1. V3IrPt2 (P4/mmm): r2SCAN plasma frequency ω<sub>p</sub> 4.38 eV, rms band velocity at the Fermi level 3.99 ×10⁵ m/s, electrical resistivity times electron MFP 11.2 ×10⁻¹⁶ Ω m², plasma frequency along the direction where it is lowest 3.85 eV, ω<sub>p</sub>,max 4.62 eV, electrical resistivity times electron mean free path (ρ·λ) for transport along the best axis 10.1 ×10⁻¹⁶ Ω m²
2. CoCrRh<sub>2</sub> (I4/mmm): r2SCAN plasma frequency ω<sub>p</sub> 5.92 eV, rms band velocity at the Fermi level 4.99 ×10⁵ m/s, electrical resistivity times electron MFP 7.44 ×10⁻¹⁶ Ω m², plasma frequency along the direction where it is lowest 5.85 eV, ω<sub>p</sub>,max 6.05 eV, electrical resistivity times electron mean free path (ρ·λ) for transport along the best axis 7.16 ×10⁻¹⁶ Ω m²
3. Ce2Co15Ga2 (R-3m): r2SCAN plasma frequency ω<sub>p</sub> 2.79 eV, rms band velocity at the Fermi level 2.38 ×10⁵ m/s, electrical resistivity times electron MFP 20.2 ×10⁻¹⁶ Ω m², plasma frequency along the direction where it is lowest 2.59 eV, ω<sub>p</sub>,max 3.16 eV, electrical resistivity times electron mean free path (ρ·λ) for transport along the best axis 19.1 ×10⁻¹⁶ Ω m²
4. PdAg2Au (F-43m): r2SCAN plasma frequency ω<sub>p</sub> 6.72 eV, rms band velocity at the Fermi level 10.7 ×10⁵ m/s, electrical resistivity times electron MFP 11.8 ×10⁻¹⁶ Ω m²
5. CaZrIr2 (P4/mmm): r2SCAN plasma frequency ω<sub>p</sub> 5.25 eV, rms band velocity at the Fermi level 8.00 ×10⁵ m/s, electrical resistivity times electron MFP 14.8 ×10⁻¹⁶ Ω m², plasma frequency along the direction where it is lowest 4.92 eV, ω<sub>p</sub>,max 5.85 eV, electrical resistivity times electron mean free path (ρ·λ) for transport along the best axis 11.4 ×10⁻¹⁶ Ω m²
6. La<sub>3</sub>Pd<sub>2</sub>Rh<sub>7</sub> (R-3m): r2SCAN plasma frequency ω<sub>p</sub> 3.23 eV, rms band velocity at the Fermi level 3.04 ×10⁵ m/s, electrical resistivity times electron MFP 15.8 ×10⁻¹⁶ Ω m², plasma frequency along the direction where it is lowest 2.61 eV, ω<sub>p</sub>,max 3.50 eV, electrical resistivity times electron mean free path (ρ·λ) for transport along the best axis 14.3 ×10⁻¹⁶ Ω m²
7. ScY<sub>2</sub> (C2/m): r2SCAN plasma frequency ω<sub>p</sub> 1.92 eV, rms band velocity at the Fermi level 2.34 ×10⁵ m/s, electrical resistivity times electron MFP 32.3 ×10⁻¹⁶ Ω m², plasma frequency along the direction where it is lowest 1.24 eV, ω<sub>p</sub>,max 2.53 eV, electrical resistivity times electron mean free path (ρ·λ) for transport along the best axis 18.6 ×10⁻¹⁶ Ω m²
8. Cr<sub>3</sub>Ge<sub>2</sub>Zr (P6<sub>3</sub>/mmc): r2SCAN plasma frequency ω<sub>p</sub> 1.79 eV, rms band velocity at the Fermi level 2.16 ×10⁵ m/s, electrical resistivity times electron MFP 37.1 ×10⁻¹⁶ Ω m², plasma frequency along the direction where it is lowest 1.75 eV, ω<sub>p</sub>,max 1.85 eV, electrical resistivity times electron mean free path (ρ·λ) for transport along the best axis 36.0 ×10⁻¹⁶ Ω m²
9. AgHfS<sub>5</sub>Sr<sub>2</sub> (Cmc2<sub>1</sub>): r2SCAN plasma frequency ω<sub>p</sub> 1.43 eV, rms band velocity at the Fermi level 2.38 ×10⁵ m/s, electrical resistivity times electron MFP 61.6 ×10⁻¹⁶ Ω m², plasma frequency along the direction where it is lowest 0.31 eV, ω<sub>p</sub>,max 2.03 eV, electrical resistivity times electron mean free path (ρ·λ) for transport along the best axis 32.3 ×10⁻¹⁶ Ω m²
10. GaRh<sub>3</sub>Zn<sub>2</sub> (P-3m1): r2SCAN plasma frequency ω<sub>p</sub> 6.14 eV, rms band velocity at the Fermi level 7.65 ×10⁵ m/s, electrical resistivity times electron MFP 10.4 ×10⁻¹⁶ Ω m², plasma frequency along the direction where it is lowest 5.73 eV, ω<sub>p</sub>,max 6.33 eV, electrical resistivity times electron mean free path (ρ·λ) for transport along the best axis 9.83 ×10⁻¹⁶ Ω m²
11. CrMn<sub>2</sub> (P-3m1): r2SCAN plasma frequency ω<sub>p</sub> 4.04 eV, rms band velocity at the Fermi level 3.67 ×10⁵ m/s, electrical resistivity times electron MFP 11.7 ×10⁻¹⁶ Ω m², plasma frequency along the direction where it is lowest 3.80 eV, ω<sub>p</sub>,max 4.15 eV, electrical resistivity times electron mean free path (ρ·λ) for transport along the best axis 10.9 ×10⁻¹⁶ Ω m²
12. CaMg<sub>4</sub>Y<sub>3</sub> (P4/mmm): r2SCAN plasma frequency ω<sub>p</sub> 3.23 eV, rms band velocity at the Fermi level 4.12 ×10⁵ m/s, electrical resistivity times electron MFP 21.0 ×10⁻¹⁶ Ω m², plasma frequency along the direction where it is lowest 3.06 eV, ω<sub>p</sub>,max 3.55 eV, electrical resistivity times electron mean free path (ρ·λ) for transport along the best axis 17.7 ×10⁻¹⁶ Ω m²
13. Hf3N2 (P-3m1): r2SCAN plasma frequency ω<sub>p</sub> 3.55 eV, rms band velocity at the Fermi level 3.60 ×10⁵ m/s, electrical resistivity times electron MFP 15.0 ×10⁻¹⁶ Ω m², plasma frequency along the direction where it is lowest 3.38 eV, ω<sub>p</sub>,max 3.63 eV, electrical resistivity times electron mean free path (ρ·λ) for transport along the best axis 14.5 ×10⁻¹⁶ Ω m²
14. Ga<sub>2</sub>SbSc<sub>5</sub> (I4/mcm): r2SCAN plasma frequency ω<sub>p</sub> 2.05 eV, rms band velocity at the Fermi level 2.05 ×10⁵ m/s, electrical resistivity times electron MFP 27.2 ×10⁻¹⁶ Ω m², degree of transport spin polarisation 39 %
15. CaLaS<sub>4</sub>Sr<sub>2</sub> (P2/m): r²SCAN+rVV10 plasma frequency ω<sub>p</sub> 3.28 eV, rms band velocity at the Fermi level 6.52 ×10⁵ m/s, electrical resistivity times electron MFP 29.9 ×10⁻¹⁶ Ω m², plasma frequency along the direction where it is lowest 3.04 eV, ω<sub>p</sub>,max 3.44 eV, electrical resistivity times electron mean free path (ρ·λ) for transport along the best axis 27.7 ×10⁻¹⁶ Ω m²
16. Ca<sub>2</sub>Mg<sub>2</sub>Sr (P2<sub>1</sub>/m): r2SCAN plasma frequency ω<sub>p</sub> 3.77 eV, rms band velocity at the Fermi level 4.85 ×10⁵ m/s, electrical resistivity times electron MFP 18.8 ×10⁻¹⁶ Ω m², plasma frequency along the direction where it is lowest 3.48 eV, ω<sub>p</sub>,max 4.02 eV, electrical resistivity times electron mean free path (ρ·λ) for transport along the best axis 16.2 ×10⁻¹⁶ Ω m²
17. C<sub>3</sub>N<sub>2</sub>Zr<sub>5</sub> (R-3m): r2SCAN plasma frequency ω<sub>p</sub> 5.57 eV, rms band velocity at the Fermi level 8.65 ×10⁵ m/s, electrical resistivity times electron MFP 14.0 ×10⁻¹⁶ Ω m², plasma frequency along the direction where it is lowest 4.52 eV, ω<sub>p</sub>,max 6.03 eV, electrical resistivity times electron mean free path (ρ·λ) for transport along the best axis 11.9 ×10⁻¹⁶ Ω m²
18. In<sub>2</sub>ScSr (P4/mmm): r2SCAN plasma frequency ω<sub>p</sub> 4.21 eV, rms band velocity at the Fermi level 7.22 ×10⁵ m/s, electrical resistivity times electron MFP 21.8 ×10⁻¹⁶ Ω m², plasma frequency along the direction where it is lowest 3.00 eV, ω<sub>p</sub>,max 4.70 eV, electrical resistivity times electron mean free path (ρ·λ) for transport along the best axis 18.3 ×10⁻¹⁶ Ω m²
19. MnSi<sub>2</sub>Zr<sub>3</sub> (Pnma): r2SCAN plasma frequency ω<sub>p</sub> 1.76 eV, rms band velocity at the Fermi level 1.97 ×10⁵ m/s, electrical resistivity times electron MFP 34.0 ×10⁻¹⁶ Ω m², plasma frequency along the direction where it is lowest 1.68 eV, ω<sub>p</sub>,max 1.86 eV, electrical resistivity times electron mean free path (ρ·λ) for transport along the best axis 32.4 ×10⁻¹⁶ Ω m²
20. Sr2PtZnN (P21/m): r2SCAN plasma frequency ω<sub>p</sub> 3.15 eV, rms band velocity at the Fermi level 4.85 ×10⁵ m/s, electrical resistivity times electron MFP 28.2 ×10⁻¹⁶ Ω m², plasma frequency along the direction where it is lowest 1.42 eV, ω<sub>p</sub>,max 4.85 eV, electrical resistivity times electron mean free path (ρ·λ) for transport along the best axis 15.0 ×10⁻¹⁶ Ω m²
21. GePtSi<sub>2</sub>Sr (I4mm): r2SCAN plasma frequency ω<sub>p</sub> 4.57 eV, rms band velocity at the Fermi level 7.20 ×10⁵ m/s, electrical resistivity times electron MFP 18.0 ×10⁻¹⁶ Ω m², plasma frequency along the direction where it is lowest 3.87 eV, ω<sub>p</sub>,max 4.88 eV, electrical resistivity times electron mean free path (ρ·λ) for transport along the best axis 16.6 ×10⁻¹⁶ Ω m²
22. Y$_{2}$IrPtGa$_{4}$ (Amm2): r2SCAN plasma frequency ω<sub>p</sub> 4.32 eV, rms band velocity at the Fermi level 5.28 ×10⁵ m/s, electrical resistivity times electron MFP 14.9 ×10⁻¹⁶ Ω m², plasma frequency along the direction where it is lowest 3.61 eV, ω<sub>p</sub>,max 5.13 eV, electrical resistivity times electron mean free path (ρ·λ) for transport along the best axis 10.8 ×10⁻¹⁶ Ω m²
23. AlIn<sub>3</sub>La<sub>12</sub> (P4/mmm): r2SCAN plasma frequency ω<sub>p</sub> 3.31 eV, rms band velocity at the Fermi level 3.22 ×10⁵ m/s, electrical resistivity times electron MFP 16.0 ×10⁻¹⁶ Ω m², plasma frequency along the direction where it is lowest 3.19 eV, ω<sub>p</sub>,max 3.37 eV, electrical resistivity times electron mean free path (ρ·λ) for transport along the best axis 15.3 ×10⁻¹⁶ Ω m²
24. F<sub>6</sub>In<sub>2</sub>Sc (P-1): r2SCAN plasma frequency ω<sub>p</sub> 2.93 eV, rms band velocity at the Fermi level 9.54 ×10⁵ m/s, electrical resistivity times electron MFP 54.5 ×10⁻¹⁶ Ω m², plasma frequency along the direction where it is lowest 0.26 eV, ω<sub>p</sub>,max 5.03 eV, electrical resistivity times electron mean free path (ρ·λ) for transport along the best axis 18.5 ×10⁻¹⁶ Ω m²
25. Ba2BiZnS5 (Cmc21): r²SCAN+rVV10 plasma frequency ω<sub>p</sub> 1.41 eV, rms band velocity at the Fermi level 1.86 ×10⁵ m/s, electrical resistivity times electron MFP 48.7 ×10⁻¹⁶ Ω m², plasma frequency along the direction where it is lowest 1.10 eV, ω<sub>p</sub>,max 1.57 eV, electrical resistivity times electron mean free path (ρ·λ) for transport along the best axis 41.1 ×10⁻¹⁶ Ω m²
26. AlLi<sub>2</sub>Pt<sub>2</sub>Zn<sub>3</sub> (P-4m2): r2SCAN plasma frequency ω<sub>p</sub> 7.32 eV, rms band velocity at the Fermi level 10.1 ×10⁵ m/s, electrical resistivity times electron MFP 9.68 ×10⁻¹⁶ Ω m², plasma frequency along the direction where it is lowest 7.21 eV, ω<sub>p</sub>,max 7.37 eV, electrical resistivity times electron mean free path (ρ·λ) for transport along the best axis 9.34 ×10⁻¹⁶ Ω m²
27. AgO<sub>6</sub>Te<sub>2</sub> (P-31m): r2SCAN plasma frequency ω<sub>p</sub> 2.38 eV, rms band velocity at the Fermi level 4.37 ×10⁵ m/s, electrical resistivity times electron MFP 38.3 ×10⁻¹⁶ Ω m², plasma frequency along the direction where it is lowest 1.02 eV, ω<sub>p</sub>,max 2.82 eV, electrical resistivity times electron mean free path (ρ·λ) for transport along the best axis 27.2 ×10⁻¹⁶ Ω m²
28. Bi<sub>2</sub>CaPd<sub>6</sub> (P-3m1): r2SCAN plasma frequency ω<sub>p</sub> 4.84 eV, rms band velocity at the Fermi level 5.93 ×10⁵ m/s, electrical resistivity times electron MFP 12.8 ×10⁻¹⁶ Ω m², plasma frequency along the direction where it is lowest 4.14 eV, ω<sub>p</sub>,max 5.15 eV, electrical resistivity times electron mean free path (ρ·λ) for transport along the best axis 11.1 ×10⁻¹⁶ Ω m²
29. Mg<sub>14</sub>ScZn (P4/mmm): r2SCAN plasma frequency ω<sub>p</sub> 4.06 eV, rms band velocity at the Fermi level 5.74 ×10⁵ m/s, electrical resistivity times electron MFP 18.6 ×10⁻¹⁶ Ω m², plasma frequency along the direction where it is lowest 3.81 eV, ω<sub>p</sub>,max 4.52 eV, electrical resistivity times electron mean free path (ρ·λ) for transport along the best axis 15.3 ×10⁻¹⁶ Ω m²
30. Ca<sub>3</sub>LaZn<sub>8</sub> (P3m1): r2SCAN plasma frequency ω<sub>p</sub> 3.63 eV, rms band velocity at the Fermi level 4.91 ×10⁵ m/s, electrical resistivity times electron MFP 19.5 ×10⁻¹⁶ Ω m², plasma frequency along the direction where it is lowest 2.63 eV, ω<sub>p</sub>,max 4.04 eV, electrical resistivity times electron mean free path (ρ·λ) for transport along the best axis 16.3 ×10⁻¹⁶ Ω m²
31. Au<sub>4</sub>CrZn<sub>3</sub> (R-3m): r2SCAN plasma frequency ω<sub>p</sub> 5.17 eV, rms band velocity at the Fermi level 7.63 ×10⁵ m/s, electrical resistivity times electron MFP 15.1 ×10⁻¹⁶ Ω m², plasma frequency along the direction where it is lowest 4.37 eV, ω<sub>p</sub>,max 5.53 eV, electrical resistivity times electron mean free path (ρ·λ) for transport along the best axis 13.4 ×10⁻¹⁶ Ω m²
32. AgSnSr (Imm2): r2SCAN plasma frequency ω<sub>p</sub> 2.79 eV, rms band velocity at the Fermi level 4.94 ×10⁵ m/s, electrical resistivity times electron MFP 36.1 ×10⁻¹⁶ Ω m², plasma frequency along the direction where it is lowest 2.44 eV, ω<sub>p</sub>,max 3.26 eV, electrical resistivity times electron mean free path (ρ·λ) for transport along the best axis 22.3 ×10⁻¹⁶ Ω m²